DFT results

When C22H8S6 [P-1, triclinic] (at a pressure of 1 GPa) is calculated with r2SCAN+D3(BJ), the hole effective mass mh* harmonically averaged over directions is 2.512 mₑ.

When Al4PAsBiSb [Pm, monoclinic] is calculated with vdW-DF3-opt2, the hole effective mass mh* harmonically averaged over directions is 0.135 mₑ.

When LaGaO3 [Pm-3m] is calculated with BEEF-vdW (remark: doubtful), the hole effective mass mh* harmonically averaged over directions is 1.032 mₑ.

When V2OH2F2 [C2/c, monoclinic] is calculated with optB88-vdW (remark: doubtful), the hole effective mass mh* harmonically averaged over directions is 4.267 mₑ.

When C6H8O4 [P1, triclinic] (at a pressure of 4 GPa) is calculated with DFT (LDA) (remark: doubtful: the cell's symmetry or starting geometry may have kept it from a lower structure), the hole effective mass mh* harmonically averaged over directions is 4.075 mₑ.

When stannite-type InMn2CuSe4 [I-42m, tetragonal] (uniaxial ε_[110] = +1%, ε⊥ = 0) is calculated with DFT-r2SCAN (remark: doubtful), the hole effective mass mh* harmonically averaged over directions is 0.738 mₑ.

When C10H6Se2 [P-1, triclinic] is calculated with rVV10, the hole effective mass mh* harmonically averaged over directions is 1.932 mₑ.

When Ga2F3 [C2/m, monoclinic] (at a pressure of 8 GPa) is calculated with MS-PBEl (remark: doubtful), the hole effective mass mh* harmonically averaged over directions is 1.839 mₑ.

When GaAgO2 [Pna21, orthorhombic] (under biaxial strain of +0.5% in the (100) plane) is calculated with DFT-r2SCAN (remark: doubtful), the hole effective mass mh* harmonically averaged over directions is 5.084 mₑ.

When C4H4N8 [P21/c, monoclinic] (at a pressure of 0.5 GPa) is calculated with HSE06+D3 (remark: doubtful), the hole effective mass mh* harmonically averaged over directions is 2.990 mₑ.

When InTlK2Sb2 [Cm, monoclinic] is calculated with LAK, the hole effective mass mh* harmonically averaged over directions is 0.591 mₑ.

We ran r2SCAN+D3(BJ) on C9H3BCl4F2N2 [P-1, triclinic] (at a pressure of 1.5 GPa) (remark: doubtful) and found that its hole effective mass mh* harmonically averaged over directions is 2.283 mₑ.

We ran mTASK on Rb2Sb2TeSe3 [P1] and found that its hole effective mass mh* harmonically averaged over directions is 2.758 mₑ.

When Ga3Al3S6TeSe2 [Cm, monoclinic] (under biaxial strain of +3% in the (001) plane) is calculated with DFT-PBEsol, the hole effective mass mh* harmonically averaged over directions is 0.837 mₑ, the E(ε) − E(0) is 8.757 meV atom⁻¹ and the average in-plane stress (σxx + σyy)/2 (tensile > 0) is 2.049 GPa.

When Pb2Cd5S6Se [R3m, rhombohedral] is calculated with DFT (LDA), the hole effective mass mh* harmonically averaged over directions is 1.077 mₑ.

When SnKAs [P63mc, hexagonal] is calculated with DFT (LDA), the hole effective mass mh* harmonically averaged over directions is 0.276 mₑ.

We ran DFT-r2SCAN on GaBiAg2S4 [I-42m, tetragonal] and found that its hole effective mass mh* harmonically averaged over directions is 0.629 mₑ.

When ZnLiNaTe2 [P3m1, trigonal] (under biaxial strain of +3% in the (0001) plane) is calculated with GLLB-SC, the hole effective mass mh* harmonically averaged over directions is 0.448 mₑ.

When CBrN [R3m, rhombohedral] is calculated with r2SCAN+D3(BJ), the hole effective mass mh* harmonically averaged over directions is 1.658 mₑ.

When CdAgF3 [Pm-3m, cubic] is calculated with LDA (VWN) (remark: doubtful), the hole effective mass mh* harmonically averaged over directions is 0.920 mₑ.

We ran DFT-PBEsol on MnCdTe2 [Cm, monoclinic] ((001)-plane biaxial strain: +2%, cell clamped out of plane) (remark: doubtful) and found that its hole effective mass mh* harmonically averaged over directions is 0.355 mₑ.

When Sn2LaKO6 [P4/mmm, tetragonal] is calculated with vdW-DF-cx (remark: doubtful), the hole effective mass mh* harmonically averaged over directions is 2.063 mₑ.

When TaLiTe2 [P63/mmc, hexagonal] is calculated with WC, the hole effective mass mh* harmonically averaged over directions is 0.892 mₑ.

When Pb3SeTe2 [P-3m1, trigonal] is calculated with DFT-PBEsol (remark: doubtful), the hole effective mass mh* harmonically averaged over directions is 0.103 mₑ.